α-cristobalite SiO2(101) with 4.9 single silanols per nm², band of the Hf-O stretch of OH bonded to Hf (one mode per cell) at the reacting site before the step O-HfCl2(OH)* + H2O → O-HfCl(OH)2* + HCl (earlier: HfCl4 binds at O-H and loses Cl as HCl, then H2O replaces the grafted group's Cl with OH, releasing HCl), 1.6 nm² cell
functional: rev-vdW-DF2
remark: not checked against measurements; less sure, as it couples to atoms that were held
out-of-plane IR intensity per cell: 0.4 km/mol

bare ruthenium (0001) substrate, band of the symmetric C-H stretch of CH3 bonded to Pt (3 modes per cell) at the reacting site after the step Pt(MeCp)Me3 → C9H15Pt* + H* (Pt(MeCp)Me3 dissociates at a C-H bond of the ring's methyl), 1.0 nm² supercell
functional: rev-vdW-DF2
remark: not checked against measurements; the product may have lower forms
out-of-plane IR intensity per cell: 21 km/mol

bare molybdenum (110) substrate, band of the symmetric stretch of H bonded to Mo and Si (mixed with the antisymmetric stretch of H bonded to Mo and Si; 2 modes per cell) at the reacting site before the step SiH2Cl* → SiH2* + Cl* (earlier: SiH2Cl2 dissociates at its bond to Cl), 1.1 nm² supercell
functional: PBEsol
remark: not checked against measurements
out-of-plane IR intensity per cell: 26 km/mol

bare Ir(111), band of the symmetric C-H stretch of CH3 bonded to Si (2 modes per cell) at the reacting site after the step SiMe3* → SiMe2* + Me* (earlier: SiMe3(NMe2) dissociates at its bond to NMe2), 1.0 nm² cell
functional: rev-vdW-DF2
remark: not checked against measurements; the product may have lower forms
out-of-plane IR intensity per cell: 3.3 km/mol

bare Rh(111), band of the symmetric C-H stretch of CH3 bonded to three Rh (one mode per cell) at the reacting site after the step InMe3 → InMe2* + Me*, 1.0 nm² cell
functional: r2SCAN+rVV10
remark: not checked against measurements; the product may have lower forms
out-of-plane IR intensity per cell: 0.0 km/mol

uncovered wz-ZnO(10-10) slab, band of the Mo-O stretch of O bonded to Mo and Zn (one mode per cell) at the reacting site after the step MoO2Cl2 → MoO2Cl* + Cl*, 1.3 nm² supercell
functional: r2SCAN+rVV10
remark: not checked against measurements; the product may have lower forms
out-of-plane IR intensity per cell: 1.7 km/mol

bare (10-10) facet of AlN, band of the symmetric N-C stretch of CH3 bonded to N (the lower in wavenumber of 2 such; one mode per cell) at the reacting site after the step Hf(NMe2)4 → Hf(NMe2)3* + NMe2*, 0.9 nm² supercell
functional: HSE06-D3(BJ)
remark: not checked against measurements; this method's intensities are noisy here, and weak ones by twofold or more; the product may have lower forms
out-of-plane IR intensity per cell: 2.7 km/mol

β-Si3N4(0001) (OH: 6.0 nm⁻², NH: 6.0 nm⁻²), band of the antisymmetric Si-N stretch of NH bonded to two Si (mixed with the Si-O stretch of OH bonded to Si; one mode per cell) at the reacting site before the step O-H* + HfCl4 → O-HfCl3* + HCl, 1.5 nm² supercell
functional: HSE06-D3(BJ)
remark: not checked against measurements
out-of-plane IR intensity per cell: 36 km/mol

HfO2(-111) (monoclinic, hydroxylated, terminal OH 2.3/nm², bridging OH 2.3/nm²), band of the antisymmetric Si-Cl stretch of Cl bonded to Hf and Si (mixed with the antisymmetric Hf-O stretch of O bonded to three Hf and Si; antisymmetric Hf-O stretch of OH bonded to two Hf; one mode per cell) at the reacting site after the step O-H* + SiCl4 → O-SiCl3* + HCl, 1.3 nm² supercell
functional: PBEsol
remark: not checked against measurements; the product may have lower forms; less sure, as it couples to atoms that were held
out-of-plane IR intensity per cell: 0.0 km/mol

H/Si(001)-(2×1) (fully covered apart from the reacting sites), band of the umbrella of GeH3 bonded to Ge (one mode per cell) at the reacting site after the step Ge2H6(g) → Ge2H5* + H* (at the two atoms of one dimer (bare Ge and bare Ge)), 2.4 nm² supercell
functional: PBEsol
remark: not checked against measurements; the product may have lower forms
out-of-plane IR intensity per cell: 1.5 km/mol

hydroxylated anatase TiO2(001), with 4.7 terminal OH per nm², band of the bend of OH bonded to Ti (mixed with the Ti-O stretch of OH bonded to Ti; the 4th highest in wavenumber of 4 such; one mode per cell), 1.3 nm² cell
functional: rev-vdW-DF2
remark: not checked against measurements; the real surface's full reconstruction is left out; less sure, as it couples to atoms that were held
out-of-plane IR intensity per cell: 0.6 km/mol

amorphous InGaZnO4 with 6.9 OH per nm², band of the twist of SiH2 bonded to N and O (mixed with the C-C stretch of CH3 bonded to C; one mode per cell) at the reacting site before the step O-H* + O-SiH2(NHtBu)* → (O)2SiH2* + tBuNH2 (earlier: SiH2(NHtBu)2 binds at O-H and loses NHtBu as tBuNH2), 1.2 nm² cell
functional: r2SCAN+rVV10
remark: not checked against measurements; one small patch, and a learned potential made the glass
out-of-plane IR intensity per cell: 0.5 km/mol

zinc-blende ZnS(110) with 1 ML of H2S (one per surface Zn), one-third dissociated into SH and H, band of the antisymmetric C-H stretch of CH3 bonded to Si (6 modes per cell) at the reacting site after the step S-H* + SiMe3(NMe2) → S-SiMe3* + HNMe2, 1.2 nm² supercell
functional: r2SCAN+rVV10
remark: not checked against measurements; the product may have lower forms
out-of-plane IR intensity per cell: 3.3 km/mol

TiN(111) slab with a full monolayer of NH at the lattice sites of the next N layer, band of the Mo-Cl stretch of Cl bonded to Mo (mixed with the antisymmetric Ti-N stretch of N bonded to Mo and three Ti; one mode per cell) at the reacting site after the step N-H* + MoO2Cl2 → N-MoO2Cl* + HCl, 0.9 nm² supercell
functional: r2SCAN+rVV10
remark: not checked against measurements; an idealized termination; the product may have lower forms
out-of-plane IR intensity per cell: 9.9 km/mol

bare W(110), band of the up-and-down vibration of H bonded to three W (mixed with the in-plane vibration of H bonded to three W; one mode per cell) at the reacting site after the step aniline → NHPh* + H* (aniline dissociates at a bond to H), 1.1 nm² cell
functional: rev-vdW-DF2
remark: not checked against measurements; the product may have lower forms
out-of-plane IR intensity per cell: 0.7 km/mol

GaN(10-10) with 1 ML NH2 atop surface Ga and 1 ML H atop surface N (one per site), band of the bend of NH bonded to three Ga (the higher in wavenumber of 2 such; one mode per cell) at the reacting site before the step N-H* + HfCl4 → N-HfCl3* + HCl, 1.0 nm² supercell
functional: PBEsol
remark: not checked against measurements
out-of-plane IR intensity per cell: 0.0 km/mol

hydroxylated α-Al2O3(0001) surface with 15.3 bridging OH groups per nm², band of the O-H stretch of OH bonded to two Al (the lower in wavenumber of 2 such; one mode per cell) at the reacting site before the step O-H* + SiPh(OMe)3 → O-SiPh(OMe)2* + MeOH, 1.4 nm² supercell
functional: PBEsol
remark: not checked against measurements; rough, from few k-points
integrated IR absorption intensity per cell, summed over both in-plane polarisations: 27 km/mol

bare tantalum (110) substrate, band of the symmetric Ta-C stretch of CH bonded to two C and two Ta (mixed with the skeletal bend at CH bonded to two C and two Ta; the higher in wavenumber of 2 such; one mode per cell) at the reacting site after the step RuCp2 → Ru(C5H5)* + C5H5*, 1.2 nm² supercell
functional: PBEsol
remark: not checked against measurements; the product may have lower forms
out-of-plane IR intensity per cell: 0.2 km/mol

Y2O3(111) (bixbyite, hydroxylated, 3.1 bridging OH/nm²), band of the bend of OH bonded to three Y (the higher in wavenumber of 2 such; 2 modes per cell) at the reacting site before the step O-H* + MoO2Cl2 → O-MoO2Cl* + HCl, 1.9 nm² supercell
functional: PBEsol
remark: not checked against measurements; rough, from few k-points
integrated IR absorption intensity per cell, summed over both in-plane polarisations: 190 km/mol

Si0.5Ge0.5(100), with OH on each dimer's Si and H on its Ge, on alternate sides of the row, band of the rock of CH3 bonded to Si (the 3rd highest in wavenumber of 3 such; one mode per cell) at the reacting site after the step O-H* + SiMe3(NMe2) → O-SiMe3* + HNMe2, 1.2 nm² cell
functional: PBEsol
remark: not checked against measurements; one random arrangement of the alloy; the product may have lower forms
out-of-plane IR intensity per cell: 0.0 km/mol